Relaxed structures from a DFT study of these cases:
- bis(ethylcyclopentadienyl)ruthenium adsorbed on a full inhibitor layer of pinacolborane (bound by HBpin → BC6H12O2* + ½ H2; 2.5 per nm²) on bare Ru(0001)
- the reaction Ru(EtCp)2 → C14H17Ru* + H* (by C-H scission; Ru(EtCp)2 = bis(ethylcyclopentadienyl)ruthenium) at a full inhibitor layer of pinacolborane (bound by HBpin → BC6H12O2* + ½ H2; 2.5 per nm²) on bare Ru(0001)
- the reaction [C6H12BO2]* + Ru(EtCp)2 → EtCp* + [C6H12BO2]Ru(EtCp)* (Ru(EtCp)2 = bis(ethylcyclopentadienyl)ruthenium) at a full inhibitor layer of pinacolborane (bound by HBpin → BC6H12O2* + ½ H2; 2.5 per nm²) on bare Ru(0001)
- bis(ethylcyclopentadienyl)ruthenium adsorbed on a full inhibitor layer of pinacolborane (bound by HBpin → BC6H12O2* + ½ H2; 2.5 per nm²), less one molecule per cell, on bare Ru(0001)
- the reaction Ru(EtCp)2 → C14H17Ru* + H* (by C-H scission; Ru(EtCp)2 = bis(ethylcyclopentadienyl)ruthenium) at a full inhibitor layer of pinacolborane (bound by HBpin → BC6H12O2* + ½ H2; 2.5 per nm²), less one molecule per cell, on bare Ru(0001)

They can include metastable forms and reference structures, such as a clean host or a free molecule. Learned potentials proposed many of the starting structures, and made any amorphous part.

A slab (B4C38H66O8Ru101), relaxed in r2SCAN+rVV10 with the first 50 atoms held:
217
Lattice="13.485 0 0 -6.7425 11.6784 0 0 0 32.5" pbc="T T F"
Ru 0 1.557 6
Ru 2.697 1.557 6
Ru 5.394 1.557 6
Ru 8.091 1.557 6
Ru 10.788 1.557 6
Ru -1.349 3.893 6
Ru 1.348 3.893 6
Ru 4.045 3.893 6
Ru 6.742 3.893 6
Ru 9.439 3.893 6
Ru -2.697 6.229 6
Ru 0 6.229 6
Ru 2.697 6.229 6
Ru 5.394 6.229 6
Ru 8.091 6.229 6
Ru -4.046 8.564 6
Ru -1.349 8.564 6
Ru 1.348 8.564 6
Ru 4.045 8.564 6
Ru 6.742 8.564 6
Ru -5.394 10.9 6
Ru -2.697 10.9 6
Ru 0 10.9 6
Ru 2.697 10.9 6
Ru 5.394 10.9 6
Ru 1.348 0.779 8.126
Ru 4.045 0.779 8.126
Ru 6.742 0.779 8.126
Ru 9.439 0.779 8.126
Ru 12.136 0.779 8.126
Ru 0 3.114 8.126
Ru 2.697 3.114 8.126
Ru 5.394 3.114 8.126
Ru 8.091 3.114 8.126
Ru 10.788 3.114 8.126
Ru -1.349 5.45 8.126
Ru 1.348 5.45 8.126
Ru 4.045 5.45 8.126
Ru 6.742 5.45 8.126
Ru 9.439 5.45 8.126
Ru -2.697 7.786 8.126
Ru 0 7.786 8.126
Ru 2.697 7.786 8.126
Ru 5.394 7.786 8.126
Ru 8.091 7.786 8.126
Ru -4.046 10.121 8.126
Ru -1.349 10.121 8.126
Ru 1.348 10.121 8.126
Ru 4.045 10.121 8.126
Ru 6.742 10.121 8.126
Ru 2.711 1.561 10.218
Ru 5.393 1.556 10.242
Ru 4.043 3.895 10.248
Ru 6.738 3.895 10.24
Ru -2.674 6.246 10.233
Ru 0.006 6.221 10.23
Ru 8.091 6.226 10.234
Ru -1.335 8.568 10.24
Ru 1.346 8.563 10.244
Ru -5.395 10.902 10.243
Ru -2.699 10.912 10.243
Ru 5.385 10.902 10.249
Ru 0.003 1.548 10.252
Ru 8.09 1.552 10.27
Ru 10.78 1.557 10.266
Ru -1.368 3.902 10.259
Ru 1.348 3.887 10.258
Ru 9.443 3.889 10.255
Ru 2.691 6.234 10.251
Ru 5.392 6.247 10.277
Ru -4.044 8.557 10.266
Ru 4.053 8.564 10.257
Ru 6.727 8.56 10.266
Ru -0.004 10.897 10.259
Ru 2.691 10.901 10.262
Ru 1.342 0.799 12.339
Ru 4.029 0.792 12.295
Ru 6.73 0.775 12.294
Ru 9.423 0.753 12.304
Ru 12.112 0.762 12.33
Ru -0.02 3.105 12.274
Ru 2.718 3.102 12.289
Ru 5.358 3.094 12.279
Ru 8.06 3.1 12.314
Ru 10.759 3.114 12.306
Ru 1.414 5.425 12.331
Ru 4.044 5.425 12.285
Ru 6.718 5.428 12.296
Ru 9.456 5.448 12.331
Ru -1.387 5.453 12.334
Ru -2.721 7.773 12.285
Ru 2.714 7.803 12.295
Ru 8.121 7.778 12.312
Ru -4.055 10.132 12.3
Ru -1.376 10.145 12.318
Ru 1.376 10.134 12.314
Ru 4.025 10.112 12.299
Ru 6.747 10.11 12.305
Ru 5.385 7.74 12.419
Ru 0.029 7.827 12.464
H 8.093 9.327 13.394
B 0.108 6.453 14.027
H -0.112 3.33 14.239
B 8.972 4.582 14.189
B 0.579 0.779 14.277
O 7.586 4.244 14.339
B -0.25 8.698 14.342
O -1.385 9.545 14.432
O 12.665 0.756 14.502
O 1.329 5.957 14.557
C 5.602 7.289 14.556
O -0.968 5.859 14.718
H 6.147 6.343 14.667
H 1.848 3.309 14.784
H 6.688 1.816 14.898
H -1.807 3.375 14.878
H 6.303 8.062 14.881
H 5.763 9.883 14.87
H 4.129 10.546 14.967
C -0.754 3.504 15.124
H 3.585 7.948 15.057
H 8.428 1.868 15.199
H 5.279 3.864 15.259
O 9.583 4.377 15.418
H 3.885 6.273 15.364
C 4.35 7.261 15.449
H -3.217 11.309 15.437
H 5.165 0.279 15.502
O 1.219 0.66 15.487
H -3.605 8.882 15.538
C 5.083 10.45 15.505
H 0.639 11.231 15.469
C 7.457 2.186 15.585
O 0.307 8.607 15.612
C 7.351 3.685 15.683
C 1.978 3.911 15.687
H 3.016 4.244 15.716
C -0.464 4.866 15.665
C 1.078 5.13 15.741
C 12.364 0.145 15.797
H 10.442 1.049 15.781
H -0.436 2.744 15.825
C -1.709 9.825 15.828
C -2.255 11.228 15.947
H 7.605 9.8 16.016
C 5.948 4.066 16.104
H 7.938 6.343 16.075
H -2.345 7.768 16.074
C -2.747 8.776 16.205
C 8.55 4.308 16.449
H 5.837 5.109 16.395
H 4.901 9.902 16.425
C 0.308 0.161 16.501
C 11.264 0.928 16.493
H 1.805 3.263 16.548
C -0.319 9.584 16.49
C 0.587 10.798 16.471
H 7.291 1.743 16.564
H 11.557 1.912 16.845
H -2.27 4.933 16.761
H 1.595 10.489 16.756
H 5.62 3.436 16.933
C 8.308 5.734 16.903
C 1.454 5.952 16.945
H 0.96 6.918 16.923
C 4.547 7.662 16.909
C -5.903 10.47 16.876
C -1.214 5.072 16.968
H 2.528 6.091 16.979
H -2.409 11.486 17
H 9.254 6.164 17.241
H 6.752 7.605 17.231
H -3.089 8.898 17.235
H -4.881 10.591 17.235
H 0.238 11.551 17.178
H 10.894 0.351 17.344
H 9.38 2.486 17.283
H -1.054 6.072 17.367
H 0.1 2.086 17.538
H 2.483 8.271 17.484
C 9.027 3.459 17.612
C 5.778 7.862 17.607
C 0.397 1.057 17.731
H -0.895 4.344 17.719
H 7.592 5.772 17.725
C 3.527 8.225 17.748
H 6.984 10.022 17.662
H 1.173 5.423 17.853
H -0.91 8.068 17.936
C -0.419 9.038 17.902
H 1.431 1.066 18.081
H 9.833 3.963 18.146
H 8.206 3.307 18.318
H 0.575 8.944 18.342
H 3.561 3.951 18.39
H -0.234 0.665 18.532
H -0.989 9.733 18.523
H 6.21 4.278 18.836
C 5.529 8.579 18.822
C 4.122 8.808 18.905
Ru 4.554 6.681 18.966
C 4.01 4.553 19.168
C 5.409 4.722 19.402
H 6.272 8.891 19.542
H 1.309 7.183 19.575
H 1.327 4.671 19.653
H 3.601 9.322 19.7
C 3.293 5.297 20.157
C 1.819 5.269 20.423
C 5.569 5.578 20.531
C 1.173 6.646 20.514
H 0.104 6.569 20.725
C 4.266 5.945 20.986
H 6.508 5.901 20.956
H 1.63 7.243 21.305
H 1.658 4.729 21.364
H 4.048 6.583 21.83

A slab (B4C24H48O8Ru100), relaxed in r2SCAN+rVV10 with the first 50 atoms held:
184
Lattice="13.485 0 0 -6.7425 11.6784 0 0 0 25" pbc="T T F"
Ru 0 1.557 6
Ru 2.697 1.557 6
Ru 5.394 1.557 6
Ru 8.091 1.557 6
Ru 10.788 1.557 6
Ru -1.349 3.893 6
Ru 1.348 3.893 6
Ru 4.045 3.893 6
Ru 6.742 3.893 6
Ru 9.439 3.893 6
Ru -2.697 6.229 6
Ru 0 6.229 6
Ru 2.697 6.229 6
Ru 5.394 6.229 6
Ru 8.091 6.229 6
Ru -4.046 8.564 6
Ru -1.349 8.564 6
Ru 1.348 8.564 6
Ru 4.045 8.564 6
Ru 6.742 8.564 6
Ru -5.394 10.9 6
Ru -2.697 10.9 6
Ru 0 10.9 6
Ru 2.697 10.9 6
Ru 5.394 10.9 6
Ru 1.348 0.779 8.126
Ru 4.045 0.779 8.126
Ru 6.742 0.779 8.126
Ru 9.439 0.779 8.126
Ru 12.136 0.779 8.126
Ru 0 3.114 8.126
Ru 2.697 3.114 8.126
Ru 5.394 3.114 8.126
Ru 8.091 3.114 8.126
Ru 10.788 3.114 8.126
Ru -1.349 5.45 8.126
Ru 1.348 5.45 8.126
Ru 4.045 5.45 8.126
Ru 6.742 5.45 8.126
Ru 9.439 5.45 8.126
Ru -2.697 7.786 8.126
Ru 0 7.786 8.126
Ru 2.697 7.786 8.126
Ru 5.394 7.786 8.126
Ru 8.091 7.786 8.126
Ru -4.046 10.121 8.126
Ru -1.349 10.121 8.126
Ru 1.348 10.121 8.126
Ru 4.045 10.121 8.126
Ru 6.742 10.121 8.126
Ru 2.704 1.565 10.223
Ru 4.041 3.892 10.241
Ru 9.438 3.892 10.238
Ru -2.675 6.246 10.23
Ru 0 6.223 10.234
Ru -1.346 8.568 10.24
Ru 1.343 8.567 10.241
Ru 6.738 8.559 10.246
Ru -2.704 10.917 10.245
Ru 0.002 1.554 10.27
Ru 5.39 1.56 10.252
Ru 8.087 1.555 10.26
Ru 10.781 1.553 10.26
Ru -1.356 3.906 10.259
Ru 1.348 3.884 10.265
Ru 6.739 3.897 10.254
Ru 2.687 6.23 10.257
Ru 5.389 6.229 10.261
Ru 8.093 6.222 10.251
Ru -4.049 8.554 10.257
Ru 4.046 8.564 10.269
Ru -5.401 10.909 10.255
Ru 0.002 10.898 10.256
Ru 2.69 10.899 10.257
Ru 5.396 10.903 10.26
Ru 4.022 0.797 12.297
Ru 6.742 0.799 12.297
Ru 9.402 0.791 12.299
Ru 12.108 0.793 12.337
Ru -0.002 3.115 12.297
Ru 2.703 3.098 12.298
Ru 5.376 3.097 12.301
Ru 8.103 3.079 12.294
Ru 10.766 3.125 12.293
Ru -1.395 5.44 12.328
Ru 1.385 5.428 12.337
Ru 4.041 5.442 12.288
Ru 6.718 5.449 12.334
Ru 9.44 5.44 12.348
Ru -2.733 7.781 12.287
Ru 2.728 7.787 12.294
Ru 5.376 7.787 12.293
Ru 8.102 7.801 12.299
Ru -4.067 10.122 12.283
Ru -1.384 10.148 12.312
Ru 1.37 10.132 12.316
Ru 4.031 10.104 12.314
Ru 6.772 10.071 12.31
Ru 1.331 0.773 12.372
Ru 0.008 7.825 12.453
B 0.081 6.578 14.132
B 0.333 0.171 14.156
B -0.205 8.945 14.226
B 8.641 5.205 14.27
O -1.487 9.543 14.432
H -0.41 3.577 14.544
O 7.265 5.509 14.486
O 1.338 6.025 14.519
O 12.571 0.72 14.593
H 5.022 9.766 14.589
H 3.637 10.905 14.615
H 7.17 0.172 14.876
H 5.529 3.536 14.875
H 4.934 0.472 15.013
H 1.721 3.413 15.072
O -0.885 6.183 15.056
O -5.954 10.974 15.137
H 7.153 2.896 15.173
C 4.457 10.473 15.212
O 0.582 9.224 15.336
H -3.328 11.314 15.369
H -1.893 3.824 15.477
C -0.802 3.835 15.539
O 9.187 4.81 15.477
C 6.369 3.538 15.584
H 4.9 5.789 15.589
H 3.084 4.343 15.692
C -2.298 11.459 15.705
C 5.337 11.598 15.729
C 6.85 4.963 15.78
C 1.222 5.392 15.836
C -1.584 10.127 15.773
C 2.03 4.112 15.854
C 0.566 11.547 15.92
C -0.327 5.202 15.977
H 3.995 9.906 16.023
H 10.434 1.245 16.05
H -3.392 9.043 16.07
H 1.64 11.469 16.097
H -0.463 3.065 16.23
H 6.325 8.968 16.233
C -0.076 10.197 16.198
C 5.73 5.835 16.3
H 8.339 7.199 16.303
C 6.69 11.087 16.317
H 6.035 6.876 16.388
H 6.014 3.113 16.526
C 8.214 5.051 16.534
H 2.843 6.603 16.519
H -1.955 8.128 16.526
H 6.9 0.646 16.569
C 11.258 0.821 16.63
C -2.415 9.117 16.552
H 4.42 0.243 16.697
H 1.266 7.353 16.745
H 0.701 1.388 16.77
H 1.933 3.62 16.826
C 1.807 6.41 16.803
H 11.836 1.642 17.045
C 6.614 9.72 16.965
C 8.484 6.446 17.081
C 0.624 0.409 17.245
H 8.372 2.992 17.174
H -1.957 5.358 17.342
H 5.377 5.48 17.272
C -0.875 5.5 17.361
H 9.522 6.502 17.414
H 7.595 9.451 17.361
H 1.635 0.056 17.454
H 10.837 0.238 17.453
C 8.41 3.994 17.602
H -2.558 9.43 17.589
C 0.175 9.8 17.641
H -0.661 6.521 17.672
H 1.789 6.036 17.829
H 5.895 9.714 17.788
H 1.248 9.827 17.841
H 7.833 6.678 17.926
H -0.192 8.798 17.857
H 9.386 4.127 18.073
H -0.449 4.813 18.098
H 0.086 0.509 18.19
H -0.316 10.503 18.319
H 7.643 4.078 18.376

A slab (B3C32H54O6Ru101), relaxed in r2SCAN+rVV10 with the first 50 atoms held:
196
Lattice="13.485 0 0 -6.7425 11.6784 0 0 0 27.5" pbc="T T F"
Ru 0 1.557 6
Ru 2.697 1.557 6
Ru 5.394 1.557 6
Ru 8.091 1.557 6
Ru 10.788 1.557 6
Ru -1.349 3.893 6
Ru 1.348 3.893 6
Ru 4.045 3.893 6
Ru 6.742 3.893 6
Ru 9.439 3.893 6
Ru -2.697 6.229 6
Ru 0 6.229 6
Ru 2.697 6.229 6
Ru 5.394 6.229 6
Ru 8.091 6.229 6
Ru -4.046 8.564 6
Ru -1.349 8.564 6
Ru 1.348 8.564 6
Ru 4.045 8.564 6
Ru 6.742 8.564 6
Ru -5.394 10.9 6
Ru -2.697 10.9 6
Ru 0 10.9 6
Ru 2.697 10.9 6
Ru 5.394 10.9 6
Ru 1.348 0.779 8.126
Ru 4.045 0.779 8.126
Ru 6.742 0.779 8.126
Ru 9.439 0.779 8.126
Ru 12.136 0.779 8.126
Ru 0 3.114 8.126
Ru 2.697 3.114 8.126
Ru 5.394 3.114 8.126
Ru 8.091 3.114 8.126
Ru 10.788 3.114 8.126
Ru -1.349 5.45 8.126
Ru 1.348 5.45 8.126
Ru 4.045 5.45 8.126
Ru 6.742 5.45 8.126
Ru 9.439 5.45 8.126
Ru -2.697 7.786 8.126
Ru 0 7.786 8.126
Ru 2.697 7.786 8.126
Ru 5.394 7.786 8.126
Ru 8.091 7.786 8.126
Ru -4.046 10.121 8.126
Ru -1.349 10.121 8.126
Ru 1.348 10.121 8.126
Ru 4.045 10.121 8.126
Ru 6.742 10.121 8.126
Ru 2.696 1.564 10.25
Ru 5.39 1.56 10.247
Ru 4.039 3.895 10.247
Ru -2.68 6.241 10.241
Ru -0.006 6.229 10.241
Ru -4.045 8.553 10.247
Ru -1.339 8.565 10.237
Ru 1.337 8.562 10.248
Ru 6.74 8.558 10.219
Ru -5.394 10.91 10.23
Ru -2.693 10.912 10.236
Ru -0.014 1.557 10.264
Ru 8.087 1.558 10.255
Ru 10.79 1.551 10.271
Ru -1.356 3.902 10.266
Ru 1.346 3.897 10.258
Ru 6.747 3.891 10.256
Ru 9.442 3.892 10.251
Ru 2.689 6.234 10.256
Ru 5.383 6.216 10.256
Ru 8.09 6.218 10.261
Ru 4.039 8.578 10.263
Ru 0.002 10.899 10.257
Ru 2.699 10.9 10.268
Ru 5.393 10.903 10.253
Ru 1.381 0.78 12.28
Ru 4.03 0.796 12.29
Ru 6.749 0.788 12.295
Ru 9.401 0.781 12.314
Ru -0.002 3.114 12.294
Ru 2.717 3.113 12.289
Ru 5.376 3.093 12.3
Ru 8.117 3.073 12.307
Ru 10.781 3.115 12.307
Ru -1.417 5.426 12.343
Ru 4.017 5.435 12.285
Ru 6.713 5.425 12.324
Ru 1.375 5.454 12.342
Ru -2.724 7.77 12.284
Ru 2.687 7.802 12.294
Ru 5.365 7.811 12.325
Ru 8.12 7.811 12.277
Ru -4.074 10.142 12.257
Ru -1.382 10.144 12.298
Ru 1.38 10.134 12.315
Ru 4.026 10.122 12.345
Ru 6.794 10.101 12.282
Ru 12.115 0.747 12.403
Ru 9.409 5.429 12.382
Ru 0 7.819 12.52
H 5.287 7.193 14.115
B 8.449 5.002 14.236
B -0.033 6.497 14.155
H 12.146 1.52 14.281
B -0.431 8.859 14.296
O -1.742 9.457 14.346
H 0.158 3.325 14.412
O 7.118 5.453 14.539
H 1.213 0.71 14.617
O 1.174 5.879 14.606
C 5.6 8.142 14.649
H 7.851 8.064 14.616
Ru 5.906 10.347 14.555
H 1.938 3.336 14.696
H 5.209 3.627 14.72
H 6.736 0.044 14.852
H 4.478 0.353 14.911
H 6.753 2.77 14.944
C 12.482 0.773 15.048
O -1.072 6.114 15.009
C 6.936 8.449 15.06
H 2.683 9.348 15.146
C 0.958 3.522 15.151
H 2.955 7.633 15.203
H -3.767 11.127 15.155
C 0.397 0.529 15.315
C 6.042 3.452 15.42
H -1.668 3.603 15.427
O 8.949 4.392 15.377
O 0.175 9.122 15.519
C 4.699 8.773 15.597
C -2.77 11.313 15.563
C 0.883 4.926 15.68
C 3.225 8.576 15.7
H -3.768 8.822 15.749
C -2.011 10.012 15.674
C 6.673 4.785 15.775
H 9.87 0.175 15.906
H 4.778 5.778 15.879
C 0.072 11.483 15.919
H 0.81 2.803 15.956
H 10.005 1.89 16.141
C -0.565 5.329 16.128
C 6.865 9.239 16.243
C -0.573 10.145 16.244
H 1.132 11.424 16.164
C 11.826 0.818 16.338
H 5.624 2.969 16.306
C -1.502 4.163 16.348
H 2.914 4.765 16.307
C -2.865 8.95 16.347
H -2.346 7.993 16.366
H 6.363 0.614 16.495
C 10.356 0.927 16.539
C 8.041 4.64 16.487
C 5.666 5.649 16.5
H 8.433 6.775 16.495
H 3.861 0.085 16.555
C 5.506 9.39 16.593
C 0.574 0.534 16.721
H -2.473 4.538 16.661
C 1.962 5.08 16.735
H 6.058 6.631 16.75
H 7.707 9.637 16.786
H 7.921 2.534 16.939
H -1.112 3.486 17.111
H 2.056 6.106 17.081
H 1.519 0.404 17.233
C 8.492 5.925 17.174
H 0.022 7.128 17.169
H 1.721 8.291 17.215
C 2.769 8.568 17.154
C 12.811 0.708 17.327
C 8.105 3.477 17.449
H 5.359 5.147 17.421
C -0.563 6.229 17.353
H -3.148 9.238 17.362
H 5.141 9.942 17.442
H 9.53 5.812 17.489
H 1.748 4.434 17.591
H -1.587 6.52 17.588
H 2.871 9.559 17.601
C -0.501 9.902 17.741
H 3.361 7.871 17.754
H 9.092 3.433 17.91
C 9.932 0.763 17.993
H -0.819 8.898 18.012
H 8.847 0.779 18.099
H 7.888 6.136 18.059
H 0.516 10.061 18.099
H 7.364 3.6 18.244
H -0.156 5.705 18.219
H -1.15 10.618 18.252
H 12.625 0.672 18.393
H 3.55 11.495 18.404
H 10.339 1.562 18.617

A slab (B3C32H54O6Ru101), relaxed in r2SCAN+rVV10 with the first 50 atoms held:
196
Lattice="13.485 0 0 -6.7425 11.6784 0 0 0 27.5" pbc="T T F"
Ru 0 1.557 6
Ru 2.697 1.557 6
Ru 5.394 1.557 6
Ru 8.091 1.557 6
Ru 10.788 1.557 6
Ru -1.349 3.893 6
Ru 1.348 3.893 6
Ru 4.045 3.893 6
Ru 6.742 3.893 6
Ru 9.439 3.893 6
Ru -2.697 6.229 6
Ru 0 6.229 6
Ru 2.697 6.229 6
Ru 5.394 6.229 6
Ru 8.091 6.229 6
Ru -4.046 8.564 6
Ru -1.349 8.564 6
Ru 1.348 8.564 6
Ru 4.045 8.564 6
Ru 6.742 8.564 6
Ru -5.394 10.9 6
Ru -2.697 10.9 6
Ru 0 10.9 6
Ru 2.697 10.9 6
Ru 5.394 10.9 6
Ru 1.348 0.779 8.126
Ru 4.045 0.779 8.126
Ru 6.742 0.779 8.126
Ru 9.439 0.779 8.126
Ru 12.136 0.779 8.126
Ru 0 3.114 8.126
Ru 2.697 3.114 8.126
Ru 5.394 3.114 8.126
Ru 8.091 3.114 8.126
Ru 10.788 3.114 8.126
Ru -1.349 5.45 8.126
Ru 1.348 5.45 8.126
Ru 4.045 5.45 8.126
Ru 6.742 5.45 8.126
Ru 9.439 5.45 8.126
Ru -2.697 7.786 8.126
Ru 0 7.786 8.126
Ru 2.697 7.786 8.126
Ru 5.394 7.786 8.126
Ru 8.091 7.786 8.126
Ru -4.046 10.121 8.126
Ru -1.349 10.121 8.126
Ru 1.348 10.121 8.126
Ru 4.045 10.121 8.126
Ru 6.742 10.121 8.126
Ru 5.39 1.56 10.245
Ru 4.041 3.896 10.245
Ru 6.744 3.892 10.249
Ru 9.444 3.892 10.249
Ru -2.682 6.239 10.246
Ru 0.001 6.228 10.242
Ru -4.042 8.555 10.244
Ru -1.336 8.567 10.241
Ru 1.345 8.563 10.237
Ru 6.738 8.556 10.236
Ru -5.384 10.919 10.221
Ru -2.693 10.911 10.234
Ru 5.391 10.899 10.25
Ru -0.015 1.549 10.273
Ru 10.8 1.548 10.273
Ru 2.696 1.564 10.254
Ru 8.087 1.559 10.257
Ru -1.358 3.9 10.257
Ru 1.34 3.891 10.269
Ru 2.685 6.226 10.261
Ru 5.383 6.22 10.264
Ru 8.094 6.217 10.259
Ru 4.042 8.575 10.266
Ru 0.002 10.9 10.252
Ru 2.7 10.908 10.259
Ru 1.389 0.795 12.295
Ru 4.029 0.794 12.291
Ru 6.754 0.78 12.29
Ru 9.394 0.788 12.309
Ru 0.004 3.093 12.289
Ru 2.703 3.105 12.302
Ru 5.37 3.095 12.298
Ru 8.111 3.079 12.293
Ru 10.767 3.117 12.299
Ru -1.398 5.442 12.349
Ru 4.015 5.436 12.288
Ru 6.714 5.421 12.321
Ru -2.721 7.782 12.279
Ru 2.693 7.797 12.294
Ru 5.364 7.809 12.328
Ru 8.12 7.809 12.282
Ru -4.078 10.146 12.258
Ru 1.385 10.139 12.309
Ru 6.86 10.083 12.269
Ru -1.378 10.151 12.301
Ru 1.376 5.424 12.359
Ru 9.402 5.437 12.385
Ru 3.946 10.085 12.356
Ru 12.148 0.751 12.502
Ru 0.02 7.845 12.49
H 12.053 1.563 14.141
B 0.031 6.517 14.096
B 8.501 5.171 14.291
H 5.284 7.123 14.25
B -0.422 8.796 14.321
O -1.7 9.448 14.343
Ru 5.598 10.324 14.326
H -0.781 3.425 14.509
O 7.102 5.396 14.52
H 7.807 8.103 14.546
H 5.444 3.301 14.651
O 1.193 5.959 14.676
C 5.567 8.07 14.75
O -1.103 6.055 14.778
C 12.156 0.693 14.914
H 7.103 2.692 14.881
H 1.293 3.284 14.856
C 6.906 8.503 15.007
H 0.117 11.59 15.047
H 4.589 0.333 15.055
H -3.69 11.141 15.094
H 11.139 3.864 15.223
H 2.659 9.212 15.208
H 0.874 0.87 15.361
C 6.292 3.255 15.354
C -1.278 3.771 15.424
O 9.047 4.745 15.489
H 9.991 0.761 15.552
H 2.963 7.554 15.612
H -3.8 8.781 15.605
O 0.132 8.951 15.588
C -2.731 11.266 15.609
C 6.697 4.665 15.734
H 4.672 5.35 15.673
C 4.699 8.772 15.666
C -2.017 9.936 15.687
C -0.132 0.834 15.757
C 1.553 3.827 15.768
H 2.633 3.99 15.755
C -0.727 5.104 15.824
C 11.03 0.774 15.858
C 0.849 5.163 15.862
C 3.238 8.577 15.886
C 6.885 9.46 16.043
C 0.133 11.293 16.102
H 5.944 2.704 16.231
H -1.117 3.034 16.204
H -2.439 7.893 16.277
C -2.932 8.864 16.262
C -0.6 9.977 16.327
C 5.514 5.363 16.373
H -5.75 9.987 16.445
H 1.177 11.16 16.394
C 8.035 4.726 16.534
C 5.535 9.6 16.458
H 1.298 3.2 16.625
H 5.726 6.394 16.645
H -2.927 11.648 16.617
H 6.443 0.417 16.704
H 8.006 6.887 16.726
H 8.349 2.602 16.796
H -2.486 5.511 16.933
H 2.473 5.988 16.989
C -0.521 0.908 17.066
C 11.519 0.884 17.135
C -1.411 5.545 17.106
C 1.387 5.924 17.06
H 0.981 6.932 17.095
H 5.194 10.265 17.23
H 5.21 4.816 17.27
C 8.169 6.006 17.348
C 2.86 8.888 17.328
H -3.273 9.119 17.267
C 8.297 3.509 17.399
H -1.125 6.552 17.403
H 1.808 8.684 17.494
H 3.035 9.943 17.555
H 9.171 6.066 17.775
C -0.633 9.651 17.811
H 0.143 0.955 17.921
H 9.254 3.631 17.909
H -1.166 4.859 17.919
H 1.139 5.403 17.986
H 3.446 8.29 18.034
H -0.921 8.615 17.994
H 9.668 1.033 18.162
H 7.518 3.392 18.157
H 7.449 6.023 18.17
H 0.338 9.837 18.269
H -1.36 10.3 18.306
C 10.728 0.916 18.405
H 11.151 2.993 18.876
H 4.071 11.629 18.926
C 11.173 2.018 19.366
H 12.194 1.849 19.713
H 10.526 2.061 20.244
